crystal  space group  case  method  remark  result  measured
R8 Si  R-3  -  PET-OMat-S (machine-learned potential)  -  shear modulus (Hill average) 55.21 GPa; Young's modulus (Hill average) 133.8 GPa; energy relative to the Ia-3 structure 14.99 meV/atom; Poisson's ratio (Hill average) 0.211; Vickers hardness (empirical estimate) 8.337 GPa; longitudinal speed of sound in a polycrystal 7.683 km/s  Si (Fd-3m): shear modulus 66.2 GPa, Poisson's ratio 0.27 (single crystal, in (100) plane), longitudinal speed of sound 8600 m/s, or 8.6 km/s; Si (cubic, Fd-3m): Knoop hardness 1150 kgf/mm², or 11.28 GPa (298 K); Si (phase not stated): Young's modulus 160 GPa (polycrystal, microscale structure)
Co3NiGe4  R3  cell parameters taken from Co3NiSi4  DFT (PBEsol)  -  density of states within about 0.2 eV of the Fermi level 0.387 states/eV per atom  -
Sr2BiNbO6  P4/mmm  -  LAK  -  density of states within about 0.2 eV of the Fermi level 0.120 states/eV per atom  -
wurtzite LiBr  -  -  DFT (PBE)  -  shear modulus (Hill average) 6.98 GPa; Young's modulus (Hill average) 18.70 GPa; elastic constant C11 29.01 GPa; elastic constant C12 15.64 GPa; elastic constant C13 13.83 GPa  LiBr (NaCl structure, Fm-3m): Young's modulus 37.67 GPa (polycrystal, 298 K, Voigt-Reuss-Hill average of single-crystal constants, from single-crystal elastic constants); LiBr (rock salt, Fm-3m): shear modulus 15.06 GPa (295 K, Hill average of single-crystal elastic constants, ultrasonic pulse)
ZnHgBr4  -  two-dimensional (2D) nanosheet  HSE06@PBE  -  calculated band gap 3.19 eV  -
FeCo2Pd  C2/m  -  WC  -  density of states within about 0.2 eV of the Fermi level 1.042 states/eV per atom; mean Fermi velocity 2.844 10⁵ m/s; spin polarisation near the Fermi level -73.57 %; largest spin moment on one atom 2.758 μB  -
AgInW2O8  P2  -  DFT (PBEsol)  doubtful  hole mass (harmonic mean over directions) 2.199 m_e  -
ErSi2  P6/mmm  uniaxially strained by +2% along [0001], zero transverse strain  DFT (PBEsol)  -  uniaxial stress, positive in tension 1.879 GPa  -
Ag5CuSn2  Pmm2  -3% biaxial strain in the (100) plane  DFT (PBEsol)  doubtful  density of states within about 0.2 eV of the Fermi level 0.241 states/eV per atom  -
GeSi7  P-43m  -2.4% biaxial strain in the (001) plane  DFT (PBE)  without LO-TO splitting  highest zone-center phonon frequency 509 cm-1  -
Pd2Ni2GeSi  P-6  +5.4% [0001]/[1-100] shear strain  SevenNet-l3i5 (machine-learned potential)  -  energy relative to the unstrained cell 6.635 meV/atom; shear stress 2.971 GPa  -
CaZrAg2Pb2  P-62m  under 6 GPa pressure  DFT (PBE)  -  lattice constant a 7.170 Å; lattice constant c 9.088 Å; density 9.375 g/cm³; mean distance to the nearest neighbour 2.890 Å; shortest distance from Pb to its first shell of neighbours 2.789 Å; longest distance from Pb to its first shell of neighbours 3.178 Å  -
VNb2TaO8  Cmm2  (001) in-plane biaxial strain of -1.5%  DFT (r2SCAN)  -  net magnetic moment 0.33 μB/atom  -
ScNbP2Cl2  Pm  cell parameters taken from ScNbP2Br2  PBE+D3(BJ)  -  mean distance to the nearest neighbour 2.472 Å; mean distance from the Cl site to its 3 nearest neighbours 2.680 Å  -
YGaN2  P-4m2  -  DFT (PBEsol)  -  elastic constant C13 119.0 GPa; elastic constant C33 171.3 GPa; elastic constant C44 26.48 GPa; Poisson's ratio (Hill average) 0.390; longitudinal speed of sound in a polycrystal 5.796 km/s; transverse speed of sound in a polycrystal 2.464 km/s  -
Pd2Ni2SiGe3  Pm  -1.5% uniaxial strain along [100]  DFT (r2SCAN)  -  density of states within about 0.2 eV of the Fermi level 0.351 states/eV per atom; energy relative to the unstrained cell 1.846 meV/atom; uniaxial stress, positive in tension -2.519 GPa  -
WZ InAs  -  -  WC  doubtful  elastic constant C44 20.76 GPa; Poisson's ratio (Hill average) 0.307; Vickers hardness (empirical estimate) 3.772 GPa; longitudinal speed of sound in a polycrystal 4.003 km/s; transverse speed of sound in a polycrystal 2.112 km/s; elastic Debye temperature 231.1 K  InAs (F-43m): Poisson's ratio 0.3, microindentation hardness 323 kgf/mm² (load 20 g, extrapolated to crack-free impressions, PMT-3 diamond pyramid), longitudinal speed of sound 4.28 km/s, transverse speed of sound 2.35 km/s; InAs (sphalerite, F-43m): Debye temperature 249 K
Na2TaNbO6  Fm-3m  under 12 GPa pressure  DFT (PBEsol)  -  volume 11.6 Å³/atom  -
KCl  -  -  DFT (LDA)  -  static dielectric constant 4.7  static permittivity 4.85 (291 K, at 63 MHz, powder value converted to compact solid, high-frequency powder measurement)
RhCu2Al6  C2/m  +1% axial strain in the [100] direction  PET-OMat-S (machine-learned potential)  -  volume 16.6 Å³/atom  -
Na2LiSc3S6  P2/m  -  RPBE  -  calculated smallest direct gap 0.165 eV  -
CdZnGa4O8  F-43m  cell parameters taken from CdZnAl4O8  DFT (PBEsol)  -  static dielectric constant 9.6  -
A15 V3Si  Pm-3n  (111) in-plane biaxial strain of -0.5%  DFT (PBEsol)  -  density of states within about 0.2 eV of the Fermi level 1.501 states/eV per atom; energy relative to the unstrained cell 0.504 meV/atom; mean in-plane stress, positive in tension -1.440 GPa  -
In4PSb3  P3m1  -0.8% biaxial strain in the (0001) plane  DFT (r2SCAN)  -  density of states within about 0.2 eV of the Fermi level 0.034 states/eV per atom  -
SrTi2Si2  P-3m1  -  DFT (r2SCAN)  -  net magnetic moment 0.40 μB/atom  -
AgAlO2  P6_3/mmc  (0001) in-plane biaxial strain of +1%  DFT (r2SCAN)  doubtful  hole mass (harmonic mean over directions) 2.224 m_e  -
Zr4CN3  Pm-3m  -  DFT (PBEsol)  -  formation energy -1.74 eV/atom  -
BaAlSn  P-6m2  -  vdW-DF2  -  calculated band gap 0.00 eV  -
MoSeTe  P-6m2  -  rev-vdW-DF2  doubtful  hole mass (harmonic mean over directions) 0.904 m_e  -
V4N  Pm-3m  -  DFT (PBEsol)  -  formation energy -0.52 eV/atom  -
MnFeCo2Ni4  Pmm2  -  RPBE  doubtful: it includes the strain energy of another functional's geometry  formation energy -0.07 eV/atom  -
SnGe  I-4m2  uniaxially strained by +2% along [110], zero transverse strain  DFT (r2SCAN)  -  density of states at the Fermi level 0.420 states/eV per atom; mean Fermi velocity 13.08 10⁵ m/s; energy relative to the unstrained cell 3.781 meV/atom; uniaxial stress, positive in tension 2.594 GPa  -